When an antipolar o-HfO2 (001) film (Pbca, freestanding, 6 cation layers thick) (indexed on a 10.0 × 5.2 × 5.0 Å cell, bare, doped with 2 Y for Hf and 1 O vacancy per 52 Å² cell, dopants in the outermost cation layer) is calculated with one-shot HSE06 on r2SCAN+rVV10 orbitals and geometries (remark: the same calculation in r2SCAN+rVV10 missed its lab check; includes a rearrangement of a face with the dopants in the middle), the energy of segregation from the film centre (negative if exothermic) is -0.557 eV per Y.